Simulation summary

rSCAN gives a 2D slab of bismuth sulfide (Bi2S3) an ionisation energy of 6.14 eV.
PET-MAD-S 1.6 (machine-learned potential) gives the (1 0 0) surface plane of In3P2As (#139) (3.9 Å thick film) a surface energy per unit area of 0.48 J/m^2.
r2SCAN predicts that the (0 0 1) surface plane of B1 scandium nitride (13.6 Å thick film) (remark: doubtful: it includes the strain energy of another functional's geometry) has a surface energy per unit area of 1.37 J/m^2.
MACE-MPA-0 (machine-learned potential) gives TiV3Co8Sn4 (Pm-3m) a Hill shear modulus of 26.82 GPa, a polycrystalline Young's modulus (Hill) of 76.62 GPa, a frequency of the highest optical mode at Γ in the computed cell of 241.8 1/cm, a ΔE_mix vs. Fm-3m VCo2Sn and Fm-3m TiCo2Sn of 0.593 meV/atom and a Poisson's ratio (Voigt–Reuss–Hill average) of 0.428.
revTPSS gives Se substituting for Br in vacancy-ordered double perovskite K2PtBr6 (Fm-3m) (1 in 24) (remark: doubtful: it includes the strain energy of another functional's geometry) a ΔE_sub of 1.78 eV.
vdW-DF-cx predicts that a neutral Si vacancy defect (site 4 of 4) in Ge2Si (#6) (calculated in a cell of 24 atoms) (remark: doubtful) has a cell spin magnetic moment of 0.127 μB and a max. atomic spin moment ms of 0.014 μB.
LDA predicts that the (1 0 0) surface plane of intermetallic NaZn2Ga2 (#139) (5.9 Å thick film) has a surface energy per unit area of 0.77 J/m^2.
HSEsol gives Al16As4PN11 (I-42m) (remark: doubtful) a max. atomic spin moment ms of 0.050 μB.